PET-OMat-S (machine-learned potential) predicts that tetragonal Ca₂AsH (P4/nmm) has a frequency of the lowest Γ-point optical mode (negative values denote imaginary frequencies) of 89.53 cm⁻¹.
AM05 predicts that cubic double perovskite strontium aluminum tantalate has a calculated min. direct gap of 3.631 eV.